First-principles data

With DFT-HSE06, we obtain for ZrSeSBr2 in P-1 a calculated smallest valence-to-conduction band separation at the same k-point of 2.28 eV and a calculated energy gap including spin-orbit interaction of 2.12 eV.

With r2SCAN+rVV10, we obtain for Ac5NaS8 in I-4 an average volume of sodium atoms by Bader partitioning of 10.0 Å3, an average volume of actinium atoms by Bader partitioning of 23.6 Å3 and an average volume of sulfur atoms by Bader partitioning of 29.4 Å3.

With DFT-r2SCAN, we obtain for SnPtY in Pnma an absorption cross section per unit volume of a small sphere in water from 400 to 700 nm of 16 μm²/μm³ and an absorption cross section per unit volume of a small sphere in water from 700 to 1350 nm of 7.9 μm²/μm³.

Calculations on MgGeSe2 in P-3m1 with DFT-HSE06 yield a calculated band gap of 1.35 eV.

Calculations on NpFeRbN3 in P-1 with DFT-r2SCAN yield a Np 5f electron count per atom (filled states) of 3.9, a band center ε_5f − E_VBM of occupied Np states of -1.48 eV, a N 2p electron count per atom (filled states) of 3.9 and a band center ε_2p − E_VBM of occupied N states of -3.44 eV.

Calculations on PdFe2Zr8 in C2/m with DFT-r2SCAN yield an enthalpy of formation of -0.07 eV per atom.

With DFT-r2SCAN, we obtain for MgRhSb in F-43m a position of the reflectivity dip of 620 nm and a reflectivity at the dip of 44 %.

Calculations on BiLa2Se in R-3m with r2SCAN+rVV10 yield a La 5d electron count per atom (filled states) of 2.0, a La 4f electron count per atom (filled states) of 0.2, a centre of gravity of the occupied La 4f states with respect to the Fermi energy of -1.95 eV, a Bi 6s electron count per atom (filled states) of 1.5, a centre of gravity of the occupied Bi 6s states with respect to the Fermi energy of -10.78 eV and a Bi 6p electron count per atom (filled states) of 3.6.

Calculations on UCeK2Te4 in P2/m with r2SCAN+rVV10 yield an enthalpy of formation of -1.45 eV per atom.

Calculations on CsSiP2O7F in P2_1 with DFT-r2SCAN yield a bulk modulus B0 of 41 GPa.

With DFT-r2SCAN, we obtain for Al4Ni2HfY in Amm2 an enthalpy of formation of -0.64 eV per atom.

Calculations on AlPdNiHf in P6_3mc with DFT-r2SCAN yield a mean ε2 over 800–2500 nm (interband only, no Drude term) of 22.

With GW (G0W0 from r2SCAN), we obtain for SnCdAg2S4 in I-42m a quasiparticle renormalization factor Z at the VBM of 0.74 and a quasi-particle pole strength at the conduction band bottom of 0.78.

Calculations on Mn2MgSb4O12 in P1 with r2SCAN+U yield a principal component of the electric field gradient at the magnesium site of 1.71 ×10²¹ V/m², a η of the EFG at Mg of 0.92, a magnitude of e²qQ/h at the Mg site of 8.21 MHz and a frequency of the uppermost Mg NQR line of 2.20 MHz.

Calculations on K4Se4H2 in C2/m with r2SCAN with spin–orbit coupling yield an energy separation of the spin-split valence bands of 0.00 meV, a linear spin-splitting coefficient for holes of 0.00 eV Å, a magnitude of the conduction-band spin splitting of 0.00 meV and a conduction-band spin-splitting constant α of 0.00 eV Å.

With r2SCAN+rVV10, we obtain for C14H14N6O in Cc an electron effective mass of 8.40 m_0.

Calculations on Ca3TiNb3N8 in R-3m with DFT-r2SCAN yield an unscreened free-carrier plasma energy ħω_p of 2.99 eV, a minimum unscreened plasma energy over polarizations of 2.72 eV, a lowest plasmon energy of 13.46 eV, a solar absorptance of an opaque sample of 68 %, a daylight transmission at 10 nm thickness of 47 % and a spectral extent of optical hyperbolicity of 0.00 eV.

Calculations on CrCsP2O2Se5 in P1 with r2SCAN+rVV10 yield a largest magnetic moment from the spin density integrated over an atomic sphere of 2.43 μ_B.

Calculations on Ti2CrCo in P4/mmm with DFT-r2SCAN yield an unscreened free-carrier plasma energy ħω_p of 4.82 eV, a minimum unscreened plasma energy over polarizations of 4.67 eV, a lowest plasmon energy of 10.17 eV, a solar absorptance of an opaque sample of 43 %, a daylight transmission at 10 nm thickness of 19 % and a spectral extent of optical hyperbolicity of 0.00 eV.

Calculations on Al4PdEuSi2 in P4/mmm with DFT-r2SCAN yield an Al 3p electron count per atom (filled states) of 2.0, a centre of gravity of the occupied Al 3p states with respect to the Fermi energy of -4.28 eV, a Si 3p electron count per atom (filled states) of 3.0 and a centre of gravity of the occupied Si 3p states with respect to the Fermi energy of -4.14 eV.

With DFT-r2SCAN, we obtain for CuPd2As in Fm-3m a mean Bader charge on palladium atoms of -0.17 e, a mean Bader charge on copper atoms of 0.29 e and a mean Bader charge on arsenic atoms of 0.06 e.

With DFT-r2SCAN, we obtain for Sn2In9Ba3 in Immm a Ba 5d partial density of states at the Fermi level per eV per Ba atom of 0.42, an In 5s partial density of states at the Fermi level per eV per In atom of 0.079, an In 5p partial density of states at the Fermi level per eV per In atom of 0.31, a Sn 5s partial density of states at the Fermi level per eV per Sn atom of 0.073 and a Sn 5p partial density of states at the Fermi level per eV per Sn atom of 0.37.

Calculations on Sr4CN4 in Pnma with DFT-HSE06 yield a calculated smallest valence-to-conduction band separation at the same k-point of 2.27 eV and a calculated energy gap including spin-orbit interaction of 2.14 eV.

With DFT-r2SCAN, we obtain for W3CeRb2O12 in R-3m a principal component of the electric field gradient at the rubidium site of -0.64 ×10²¹ V/m², a η of the EFG at Rb of 0.00, a magnitude of e²qQ/h at the Rb site of 2.07 MHz, a frequency of the uppermost Rb NQR line of 1.04 MHz, a principal component of the electric field gradient at the cerium site of 4.75 ×10²¹ V/m² and a η of the EFG at Ce of 0.00.